Formula & Space group & Functional & Result \\
\hline
orthorhombic CoMnB & Pmma, no. 51 & r²SCAN & largest atomic moment 2.95 μB; magnetisation 1.65 T; size of the spin polarisation at Fermi level 37 %; lead of parallel spins over the best other order 65 meV per magnetic atom \\
tetragonal MnVHfC & I4mm, no. 107 & r²SCAN & largest atomic moment 2.48 μB; magnetisation 0.11 T; size of the spin polarisation at Fermi level 30 % \\